With r2SCAN meta-GGA, we obtain for the (100) surface of Cr5PdGa6 (Immm) a surface energy of 1.23 J m-2.